Calculated properties

Hg3Te2Cl2 (I213) by r2SCAN+rVV10 → enthalpy of formation -0.55 eV atom⁻¹